{"compound": "the reaction H2O* + Cl* → HCl* + OH* on Mo(110)", "method": "RPBE//rev-vdW-DF2", "remark": "not checked against measurements", "ΔE_rxn (species adsorbed separately) [eV]": 1.10}
{"compound": "amorphous In-Ga-Zn oxide (In:Ga:Zn = 1:3:2)", "system": "Ga atom (bonded to 4 O; 3.50 Å from the defect) at an O vacancy (charge +2; the missing O was bonded to 1 In and 2 Ga; nearest metals Ga at 2.2 Å, In at 2.6 Å, Ga at 3.0 Å, Zn at 3.4 Å and In at 3.5 Å)", "method": "r²SCAN", "remark": "such values missed their lab check; a learned potential made the glass; includes a lasting rearrangement of the glass", "C_Q(⁷¹Ga) [MHz]": 14.9, "asymmetry parameter η of the electric field gradient tensor": 0.58}
{"compound": "gas-phase ion-pair formation e⁻ + isoprene → CH3CCH2⁺ + C2H3⁻ + e⁻", "system": "parent molecule: 2-methyl-1,3-butadiene", "method": "PBE0-D3(BJ)//ωB97X-D3(BJ)", "remark": "not checked against measurements", "thermochemical onset at 0 K [eV]": 11.68}
{"compound": "free pair of neutral antimony and tungsten atoms", "system": "lowest electronic state found, relative to the separated-atom limit", "method": "scalar-relativistic CCSD(T)", "remark": "not checked against measurements; lacks spin-orbit coupling, which matters here", "potential energy of interaction with the atoms 1.1 Å apart [eV]": 189.5, "potential energy of interaction with the atoms 1.2 Å apart [eV]": 124.7, "potential energy of interaction with the atoms 1.3 Å apart [eV]": 82.38, "potential energy of interaction with the atoms 1.4 Å apart [eV]": 54.51, "potential energy of interaction with the atoms 1.5 Å apart [eV]": 35.82, "potential energy of interaction with the atoms 1.6 Å apart [eV]": 22.73}
{"compound": "Dy-substituted wurtzite AlN (8.33% cation-site substitution)", "system": "unstressed, disorder represented by a single Al44Dy4N48 quasirandom cell", "method": "HSE", "remark": "not checked against measurements", "a lattice parameter [Å]": 3.168, "c lattice parameter [Å]": 5.021}
{"compound": "a-HfO2 with 6.7 F/nm²", "system": "reaction Hf* + 4 F* + 4 Ga(NMe2)3(g) → Hf vacancy + Hf(NMe2)4(g) + 4 GaF(NMe2)2(g) at a top Hf atom (originally bonded to 5 F and 1 O), surface area of 1.19 nm² per cell", "method": "ωB97M-V//r2SCAN+rVV10", "remark": "r2SCAN+rVV10 missed its lab check on which materials etch; one patch of a glass that a learned potential made; the surface is metastable, as it has a lower form", "overall ΔE per removed atom [eV]": 6.41}
{"compound": "phenol adsorbed on bare NiAl(110)", "system": "coverage 1.08 per nm², intact", "method": "vdW-DF2", "remark": "the same calculation in r2SCAN+rVV10 missed its lab check", "adsorbate binding energy E_b (more negative = stronger binding) [eV]": -0.51}
{"compound": "an isolated pair of neutral Ne and Re atoms", "system": "lowest electronic state found, the interaction energy over the bare nuclei's repulsion", "method": "scalar-relativistic r2SCAN", "remark": "not checked against measurements; lacks spin-orbit coupling, which matters here", "interatomic screening function at 2.6 Å separation": 6.29e-05, "interatomic screening function at 2.8 Å separation": 3.79e-05, "interatomic screening function at 3 Å separation": 2.22e-05, "interatomic screening function at 3.25 Å separation": 1.05e-05}
{"compound": "SiO2 (amorphous, 4.1 surface OH per nm²)", "system": "C atom (in C7H20NSi, which has no bond to the surface; bonded to 2 H, N and C; one of 2 alike) of reacted SiMe3(NEt2) (turned into C7H20NSi (with H from the slab, with no bond to the surface)), coverage = 0.69/nm2", "method": "PBEsol ΔSCF on r2SCAN+rVV10 geometries", "remark": "its lab check passed, but had no case like this; one small patch, and a learned potential made the glass; the surface is metastable, as it has a lower form; other products may be lower", "C 1s XPS binding energy referred to the vacuum level of the surface before adsorption and calibrated to a single measured peak [eV]": 292.03}
{"compound": "0°-aligned WS2 bilayer undergoing interlayer slip from AbA-BcB to AbA-CaC stacking", "system": "under +4% biaxial strain, stacking listed bottom to top, anions in uppercase", "method": "optB86b-vdW", "remark": "not checked against measurements", "lattice const. (fixed to the 1L value at this strain) [Å]": 3.295, "change in the potential step ΔV = V(vacuum above) − V(vacuum below) [mV]": 142.6, "2D switchable OOP polarization (half the absolute change in dipole moment per area) [pC/m]": 0.631, "monolayer C11^2D [N/m]": 112.7, "monolayer C12^2D [N/m]": 24.2}
{"compound": "gaseous Si(vinyl)", "system": "name: vinylsilicon", "method": "binary-encounter-Bethe (BEB) theory on Hartree-Fock orbitals with an ωB97M-V threshold", "remark": "not checked against measurements", "50 eV total electron ionisation (EI) cross-section [Å²]": 8.89, "70 eV total electron ionisation (EI) cross-section [Å²]": 8.91, "100 eV total electron ionisation (EI) cross-section [Å²]": 8.29, "200 eV total electron ionisation (EI) cross-section [Å²]": 6.20, "500 eV total electron ionisation (EI) cross-section [Å²]": 3.48, "1000 eV total electron ionisation (EI) cross-section [Å²]": 2.07}
{"compound": "InGaZnO4 (amorphous)", "system": "O atom (neighbours Ga at 1.88 Å (which has 5 O), Zn at 2.10 Å (5 O), In at 2.14 Å (5 O), In at 2.35 Å (5 O); 2.62 Å from the defect) at an O vacancy (charge 0; the missing O was bonded to 3 In and 1 Zn; nearest metals Zn at 1.6 Å, In at 2.0 Å, In at 2.3 Å, In at 2.5 Å and Zn at 3.0 Å), 1 eV broadening, energies calibrated against the measured ZnO peak", "method": "r2SCAN with half a core hole", "remark": "not checked against measurements; a learned potential made the glass", "maximum cross-section σ_max of the 1st of 4 O K-edge absorption peaks [Mb]": 0.50, "O K-edge absorption cross section at the 2nd of 4 peaks [Mb]": 1.41, "photoabsorption cross-section σ at the 3rd of 4 O K-edge peaks [Mb]": 0.59, "cross section at the 4th of 4 maxima in the O K-edge XANES [Mb]": 0.54}
{"compound": "Σ51 [1-10](551) symmetrical tilt grain boundary in face-centered cubic gold", "method": "GGA-PBEsol", "remark": "not checked against measurements; a lower structure may exist; the work of separation may be too high; may not be converged", "W_sep [J/m²]": 1.88}
{"compound": "stepped Ru(10-15) with one Ru atom at a depth of 0.8 Å replaced by S", "system": "structural relaxation displaces sulfur from the site", "method": "BEEF-vdW on rescaled rev-vdW-DF2 geometries", "remark": "the same calculation in rev-vdW-DF2 missed its lab check on pure metals; metastable, as the impurity lies lower away from the site", "substitution energy of S for Ru (S referenced to gas-phase H2S minus H2, Ru to solid Ru) [eV]": -0.47, "impurity segregation energy, E(this site) − E(same site type 3.9 Å deep) [eV]": -2.37}
{"compound": "CH3C(CH3)N adsorbed on the Si-terminated Mo3Si(110) surface", "method": "optB88-vdW//rev-vdW-DF2", "remark": "the same calculation in rev-vdW-DF2 missed its lab check", "E_form (ref. CH4(g), NH3(g), H2(g)) [eV]": 1.75}
{"compound": "the gas-phase dissociative ionization e⁻ + B2H6 → BH3⁺ + BH3 + 2 e⁻", "method": "ωB97M-V//ωB97X-D3(BJ)", "remark": "not checked against measurements", "thermochemical onset at 0 K [eV]": 13.49}
{"compound": "4H-SiC", "space_group": "P63mc", "system": "Co on Si's site, 4H polytype, hexagonal (h) Si site, charge +1, no free-carrier scattering, 1e20 defects/cm³", "method": "PBEsol (partly with r2SCAN force constants) + T-matrix and Boltzmann transport", "remark": "the same calculation in r2SCAN missed its lab check on dopants that give free carriers; the defect's scattering is probably a little low; from a small supercell, whose images affect the defect strongly", "⟨τ_ph-def⁻¹⟩ at 2 THz [ns⁻¹]": 0.19, "⟨τ_ph-def⁻¹⟩ at 3 THz [ns⁻¹]": 1.1, "⟨τ_ph-def⁻¹⟩ at 4 THz [ns⁻¹]": 5.3, "⟨τ_ph-def⁻¹⟩ at 6 THz [ns⁻¹]": 170, "⟨τ_ph-def⁻¹⟩ at 8 THz [ns⁻¹]": 97, "⟨τ_ph-def⁻¹⟩ at 12 THz [ns⁻¹]": 86}
{"compound": "the aqueous reaction SiF(OSiH3)3 + H3PO4 → SiF(OSiH3)2(OP(O)(OH)2) + SiH3(OH)", "system": "undissociated molecules at 1 mol/L in pure water, no explicit solvent", "method": "ωB97M-V/SMD//B3LYP-D4", "remark": "checked against only a few measurements", "change in Gibbs energy on reaction at 25 °C [kJ mol⁻¹]": 15.3, "E_el(products) − E_el(reactants) [kJ mol⁻¹]": 4.8}
{"compound": "MgO", "space_group": "Fm-3m", "system": "Co on Mg's site, charge +1, no free-carrier scattering, 1e20 defects/cm³", "method": "PBEsol (partly with r2SCAN force constants) + T-matrix and Boltzmann transport", "remark": "the same calculation in r2SCAN missed its lab check on dopants that give free carriers; the defect's scattering is probably a little low", "⟨τ_ph-def⁻¹⟩ at 2 THz [ns⁻¹]": 0.21, "⟨τ_ph-def⁻¹⟩ at 3 THz [ns⁻¹]": 1.3, "⟨τ_ph-def⁻¹⟩ at 4 THz [ns⁻¹]": 5.7, "⟨τ_ph-def⁻¹⟩ at 6 THz [ns⁻¹]": 57, "⟨τ_ph-def⁻¹⟩ at 8 THz [ns⁻¹]": 72, "⟨τ_ph-def⁻¹⟩ at 12 THz [ns⁻¹]": 93}
{"compound": "gaseous PdH", "system": "name: palladium monohydride", "method": "CCSD(T)//ωB97X-D3(BJ)", "remark": "not checked against measurements", "ionization energy without geometry relaxation [eV]": 8.52, "adiabatic ionization energy [eV]": 8.51, "EA_vert [eV]": 1.31, "adiabatic electron affinity [eV]": 1.32, "anion vertical electron detachment energy (VEDE) [eV]": 1.31}
{"compound": "amorphous mixed oxide of indium, gallium and zinc in the atomic proportions 2:3:1", "system": "Ga atom (neighbours O at 1.85, 1.86, 1.89 and 2.07 Å; H at 1.84 Å; nearest metal Zn at 2.94 Å; 1.84 Å from the defect) at an O vacancy holding one H (charge 0; as H on metal; the missing O was bonded to 1 In and 2 Ga; nearest metals In at 1.8 Å, Ga at 1.9 Å, Ga at 2.4 Å, Zn at 2.8 Å and In at 3.0 Å)", "method": "HSE06 on r2SCAN geometries", "remark": "not checked against measurements; a learned potential made the glass; this method's Ga and In couplings were 30 to 70% too small in two measured radicals; the isotropic part lacks core polarization; this form is never the stable one in HSE06", "isotropic ⁶⁹Ga hyperfine interaction A_iso [MHz]": 181, "smallest-magnitude principal component of the ⁶⁹Ga HFC tensor [MHz]": 161, "intermediate-magnitude principal value of the ⁶⁹Ga hyperfine tensor [MHz]": 165, "⁶⁹Ga HFC tensor principal value of greatest magnitude [MHz]": 215}
{"compound": "gaseous Ti(NH2)(NMe2)⁺", "system": "doublet, cation of: amido(dimethylamido)titanium", "method": "ωB97X-D3(BJ)", "net Hirshfeld charge on the Ti atom [e]": 0.89, "sum of Hirshfeld atomic charges in the amido ligand [e]": -0.05, "net Hirshfeld charge on the dimethylamide ligand [e]": 0.16, "spin population (Hirshfeld) of the titanium atom": 1.02, "Hirshfeld ρ_spin(NH2)": -0.01, "integrated spin density on the dimethylamido moiety (Hirshfeld partitioning)": -0.02}
{"compound": "β-Si3N4", "space_group": "P63/m", "system": "interstitial C, charge 0, spin 1, about Cs symmetry, nucleus: Si with 4 N at 1.73 to 1.74 Å, 5.25 Å from the atom with the most spin", "method": "r2SCAN on HSE06 geometries", "atomic spin population (Voronoi partitioning) [electrons]": 0.003}
{"compound": "gaseous AsS2", "system": "name: arsenic disulfide", "method": "ωB97M-V//ωB97X-D3(BJ)", "ΔE_relax (anion, neutral geometry → anion geometry) [eV]": -0.35}
{"compound": "loss of one Cl atom from adsorbed RuCl3 to the surface, forming RuCl2* and Cl*, on Al-terminated RuAl(100)", "method": "harmonic transition-state theory on optB88-vdW//rev-vdW-DF2", "remark": "the same calculation in rev-vdW-DF2 missed its lab check on barriers; a bond is so stretched that an adsorbate may be little more than its pieces", "log10(k_1/s⁻¹), forward step, T = 200 °C": 12.3, "log10(k_1/s⁻¹), forward step, T = 300 °C": 12.3, "log10(k_1/s⁻¹), forward step, T = 400 °C": 12.3}
{"compound": "reaction [Pb(C3H4N2)(H2O)3]²⁺ ⇌ [Pb(C3H4N2)(OH)(H2O)2]⁺ + H⁺ in aqueous solution", "system": "ligand, in any protonation state: imidazole", "method": "r2SCAN-D4/SMD//B3LYP-D4 with no outer waters and a literature proton hydration energy", "remark": "the same calculation in ωB97M-V/SMD missed its lab check; the method's mean absolute error on like measurements is 4.0 log units", "acidity constant pK_a at 25 °C": 6.7}
{"compound": "Si", "system": "(Bi_{Si} + Sn_{Si}) complex, charge +1, atom: Sn with 3 Si at 2.51 Å and 1 Bi at 2.79 Å, part of the defect", "method": "PBEsol ΔSCF on r2SCAN geometries", "remark": "such values missed their lab check, which had only other elements; one k-point can split like atoms by about 0.3 eV", "Sn 3d core-level binding energy shift relative to substitutional Sn on the Si site in charge state 0 [eV]": 0.48}
{"compound": "F absorbed interstitially just beneath the Al3Sc(111) surface with Al/Sc termination", "system": "weakest-bound F at 10.3 atoms/nm² (9/cell), most stable subsurface site at depth ≤ 2.15 Å, others still adsorbed", "method": "r2SCAN+rVV10 on rescaled rev-vdW-DF2 geometries", "remark": "the same calculation in rev-vdW-DF2 missed its lab check on pure metals; reference state: metastable, as a structure with a displaced host atom lies lower", "energy difference ΔE with respect to F at the surface adsorption site [eV]": 1.43}
{"compound": "CH3CCH adsorbed at the (011) face of PtSi with Si termination (axis convention b < a < c)", "method": "detailed balance with unit sticking on RPBE//rev-vdW-DF2", "remark": "the same calculation in rev-vdW-DF2 missed its lab check on binding energies", "lg(k_des/s⁻¹) at T = 200 °C": 0.1, "lg(k_des/s⁻¹) at T = 300 °C": 3.1, "lg(k_des/s⁻¹) at T = 400 °C": 5.1}
{"compound": "Ru2B3", "space_group": "P6_3/mmc", "method": "RPBE", "remark": "not checked against measurements", "electron-phonon coupling strength λ": 0.127, "transport electron-phonon coupling constant λ_tr along a": 0.120, "transport EPC constant λ_tr (c axis)": 0.167, "ω_log [meV]": 34.8}
{"compound": "the gas-phase reaction SnHMe3 → SnMe3 + H", "method": "ωB97M(2)//PBE0-D3(BJ)", "bond strength as the dissociation enthalpy at T = 298 K [kJ mol⁻¹]": 322.4}
{"compound": "dissociative electron attachment to gas-phase BF3(OH2) giving BF2(OH2)⁻ (a weakly bound complex of fragments) + F", "method": "B2GP-PLYP-D3(BJ)//ωB97X-D3(BJ)", "remark": "not checked against measurements", "thermochemical onset at 0 K [eV]": 5.86}